Task: estimate the GGA-PBEsol result for Ga3AsSb2 (space group I-4m2).
Answer: ρ 5.493 g/cm^3, mean distance to the closest neighbouring atom 2.566 Å, a-axis lattice constant 4.229 Å, c lattice constant 17.84 Å and average distance from the Ga site to its 4 nearest neighbors 2.586 Å

Q: What does GGA-PBEsol give for hexagonal GeO2 (space group #181)?
A: The ρ is 3.463 g/cm^3 and the a-axis lattice constant is 5.408 Å.
When GeO2 (α) is measured, the density is 6.239 g/cm³.

Task: estimate the PBE+D3(BJ) result for Bi2Te3-type In2Te3.
Answer: ρ 6.784 g/cm^3, mean distance to the closest neighbouring atom 2.950 Å, a-axis lattice constant 4.285 Å, c lattice constant 28.29 Å and average distance from the In site to its 6 nearest neighbors 3.017 Å
As measured, it has a = 4.27, c = 29.65 Å (tetradymite type, high-pressure phase). As measured, In2Te3 (sphalerite, F-43m) has a density of 5.8 g/cm³ (high-temperature form).

Task: estimate the r2SCAN meta-GGA result for orthorhombic Ta2S5 (space group #65).
Answer: ρ 4.955 g/cm^3, mean distance to the closest neighbouring atom 2.377 Å, a-axis lattice constant 4.820 Å, unit-cell parameter b 15.36 Å, c lattice constant 4.728 Å and average S-site bond length (first coordination sphere) 2.423 Å

Task: estimate the GGA-PBE result for BaCaYNbO6 (space group F-43m).
Answer: ρ 5.083 g/cm^3, mean distance to the closest neighbouring atom 2.210 Å, a-axis lattice constant 8.410 Å and average distance from the Nb site to its 6 nearest neighbors 1.991 Å

Task: estimate the GGA-PBE result for monoclinic ZnMgSiSe4 (space group #12).
Answer: ρ 4.218 g/cm^3, mean distance to the closest neighbouring atom 2.414 Å, a-axis lattice constant 13.59 Å, unit-cell parameter b 7.260 Å, c lattice constant 7.039 Å and conventional-cell β 100.4 °

Q: What does GGA-PBE give for hexagonal Fe3GeS4O (space group #187)?
A: The ρ is 4.163 g/cm^3, the mean distance to the closest neighbouring atom is 2.223 Å, the a-axis lattice constant is 7.038 Å, the c lattice constant is 3.575 Å and the average distance from the Fe site to its 5 nearest neighbors is 2.463 Å.

Task: estimate the GGA-PBE result for rhombohedral SnLu2SrO6 (space group #155).
Answer: ρ 7.418 g/cm^3, mean distance to the closest neighbouring atom 2.091 Å, a-axis lattice constant 5.845 Å, c lattice constant 14.81 Å and average distance from the Lu site to its 6 nearest neighbors 2.222 Å

Task: estimate the GGA-PBE result for trigonal ordered CuIn0.5Al0.5O2 (space group #164).
Answer: ρ 5.654 g/cm^3, mean distance to the closest neighbouring atom 1.920 Å, a-axis lattice constant 3.111 Å, c lattice constant 11.67 Å and average distance from the In site to its 6 nearest neighbors 2.156 Å

Task: estimate the GGA-PBEsol result for orthorhombic BaB3C5 (space group #38).
Answer: ρ 3.071 g/cm^3, mean distance to the closest neighbouring atom 1.637 Å, a-axis lattice constant 5.223 Å, unit-cell parameter b 5.044 Å, c lattice constant 9.433 Å and average distance from the Ba site to its 12 nearest neighbors 3.026 Å

Task: estimate the rev-vdW-DF2 result for hexagonal WNbS4 (space group #187).
Answer: ρ 6.002 g/cm^3, mean distance to the closest neighbouring atom 2.447 Å, a-axis lattice constant 3.249 Å, c lattice constant 12.26 Å and average distance from the S site to its 3 nearest neighbors 2.447 Å

Task: estimate the GGA-PBE result for cubic GaMo4Te8 (space group #216) (+1% biaxial strain in the (001) plane).
Answer: ρ 7.308 g/cm^3, mean distance to the closest neighbouring atom 2.651 Å, minimum distance from Mo to its nearest neighbors 2.647 Å, first-shell Mo bond distance (max.) 3.078 Å and strain along the (001) plane normal -0.758 %